Calculated properties

When hexagonal MoTe2(0001) grown on Ag2O3(010) is calculated with r2SCAN+rVV10 with HSE06 band edges, the valence offset (film less substrate) is 0.853 eV and the conduction offset (film less substrate) is 0.361 eV. When the ZrB2(10-11)/AgGaTe2(110) interface is calculated with r2SCAN+rVV10 with HSE06 band edges (remark: this method failed a lab check: a barrier's change between two metals on one substrate), the electron barrier is 0.237 eV and the hole barrier is 0.821 eV.